Calculated properties

crystal & space group & case & theory & remark & result \\
\hline
Ba$_2$Fe$_3$O$_5$ & Cmmm, no. 65 & - & PBEsol & - & net spin moment 0.82 μB per atom \\
Cd$_2$Nb$_2$O$_7$ & C2/m, no. 12 & - & SCAN & - & calculated energy gap 3.77 eV \\
C$_{16}$H$_{16}$N$_2$O$_4$ & P-1, no. 2 & - & HISS & doubtful & conduction-band effective mass 3.47 m₀ \\
LiZrRhGe & F-43m, no. 216 & - & vdW-DF-C09 & - & calculated lowest direct band-gap energy E$_{dir}$ 1.917 eV \\
MgZnHfO4 & Imma & - & GW (G₀W₀@r²SCAN) & - & calculated lowest direct band-gap energy E$_{dir}$ 5.503 eV \\
In$_4$NPAs$_2$ & P-4m2, no. 115 & - & SCAN & - & formation enthalpy -0.14 eV per atom \\
Mg4BC & P-3m1 & P-3m1 order with 100% unlike pairs & PBEsol+D3 & - & electronic DOS in a window of about ±0.4 eV centered on the Fermi energy 0.287 states/eV per atom \\
Sc$_3$GeN$_2$ & P6$_3$/mmc, no. 194 & external pressure of 6 GPa & r2SCAN & - & mean atomic volume 13.6 Å3/atom \\